DFT results

Within r²SCAN+rVV10, a full inhibitor layer of butanethiol (bound by BuSH → C4H9S* + ½ H2) on bare (100) face of TiN (1.78 nm² surface unit cell, packing density 5.6 molecules/nm²) (remark: its electronic state is in doubt) is found to have a mean length of the S-Ti bonds to the surface of 2.59 Å, a mean Bader charge of a molecule's largest adsorbed fragment of -0.51 e and a change in the cell's dipole moment from the uninhibited surface (positive if its positive end points outward) of -0.95 e Å.